First-principles data

Compound, Symmetry, System, Method, Result
V2Fe3Si, "P63/mmc, no. 194", -, DFT (PBEsol), density of states within about 0.4 eV of the Fermi level 1.162 states/eV per atom; spin polarisation near the Fermi level 0.65 %; largest spin moment on one atom 1.411 μB
VRh3, "Pm-3m, no. 221", "Au replacing Rh, 1 out of 24", optB88-vdW, density of states within about 0.4 eV of the Fermi level 0.845 states/eV per atom
Y4PdGa12, Im-3m, "Sc substituting for Y, 25% Sc", hybrid DFT (HSE06), density of states within about 0.4 eV of the Fermi level 0.223 states/eV per atom
Ti3WSi8, "C222, no. 21", -, DFT (PBEsol), density of states within about 0.4 eV of the Fermi level 0.340 states/eV per atom